formula; space group; case; theory; remark; result
actinium tribromide; P6_3/m; -; r²SCAN; doubtful; direction-averaged hole mass mh (harmonic mean) 1.551 m0
CdZn4O5; Imm2; -; GGA-PBE; -; direction-averaged hole mass mh (harmonic mean) 0.297 m0
rubidium fluoride; -; two-dimensional (2D) nanosheet; vdW-DF-cx; doubtful; direction-averaged hole mass mh (harmonic mean) 1.950 m0
PbSnCl4; R-3m; -; rev-vdW-DF2; -; "direction-averaged hole mass mh (harmonic mean) 2.397 m0; GH 7.70 GPa; aggregate Young's modulus Y (VRH) 20.28 GPa; C11 37.97 GPa; C12 17.56 GPa"
CsSnClIBr; P4/mmm; uniaxial ε_[100] = +2.4%, ε⊥ = 0; GGA-PBEsol; doubtful: the gap is so narrow that the bands may be inverted; direction-averaged hole mass mh (harmonic mean) 0.038 m0
SrSnSe2; R-3m; -; GGA-PBE; -; direction-averaged hole mass mh (harmonic mean) 0.332 m0
CdAl4O7; C2/c; +2.4% uniaxial strain along [100]; GGA-PBEsol; doubtful; direction-averaged hole mass mh (harmonic mean) 1.381 m0
In5P4As; I-4m2; -0.75% biaxial strain in the (001) plane; GGA-PBE; doubtful: the gap is so narrow that the bands may be inverted; direction-averaged hole mass mh (harmonic mean) 0.055 m0
Li2TeO3; Cc; -1% biaxial strain in the (100) plane; DFT-LDA; -; "direction-averaged hole mass mh (harmonic mean) 1.890 m0; strain energy 1.160 meV/atom; mean in-plane normal stress in the tension-positive convention -1.164 GPa"
AuCu2I3; P3m1; -; GGA-PBE; -; direction-averaged hole mass mh (harmonic mean) 0.360 m0
WMoTe4; P-3m1; -0.8% biaxial strain in the (0001) plane; GGA-PBEsol; -; direction-averaged hole mass mh (harmonic mean) 0.571 m0
CuInSi2O6; C2/c; -; GGA-PBE; doubtful; direction-averaged hole mass mh (harmonic mean) 5.215 m0
WMoS2Te2; Cm; -0.75% biaxial strain in the (100) plane; rev-vdW-DF2; -; "direction-averaged hole mass mh (harmonic mean) 1.747 m0; strain energy 1.564 meV/atom; mean in-plane normal stress in the tension-positive convention -1.362 GPa"
SnGeSi2O8; Cmm2; -0.8% equibiaxial strain in (100); PBEsol+D3; -; direction-averaged hole mass mh (harmonic mean) 1.381 m0
Sr3ZrTi2O9; P-3m1; -; mBJ; -; direction-averaged hole mass mh (harmonic mean) 1.385 m0
Y5Ga2N7; R3m; -; DFT-LDA; doubtful; direction-averaged hole mass mh (harmonic mean) 5.974 m0